Formula, Method, Calculated difference between the direct and fundamental band gaps (GLLB-SC) [eV]
beta-gallium oxide, GLLB-SC, 0.00
kawazulite (Bi2Te2Se), GLLB-SC, 0.00